Calculated properties

Crystal & Symmetry & System & Method & Result \\
\hline
baddeleyite (ZrO2) & - & (Si_Zr + O_i) complex, charge +1, spin 1/2, about C1 symmetry, nucleus: O with 3 Zr at 2.05 to 2.12 Å, 2.54 Å from the atom with the most spin & PBEsol on HSE06 geometries & ¹⁷O isotropic hyperfine coupling constant -2.14 MHz; electron–nuclear dipolar coupling constant T for ¹⁷O (A∥ = A_iso + 2T) -4.29 MHz; ¹⁷O quadrupole coupling constant 2.00 MHz; Voronoi atomic spin population ρ 0.026 electrons \\
PtAl2 & Fm-3m & Ar trapped at a vacancy of Pt, Ar next to 8 Al & r2SCAN meta-GGA & minimum Ar-Al distance 3.09 Å; off-centre distance of argon from the closest ideal platinum site (vacated) 0.00 Å \\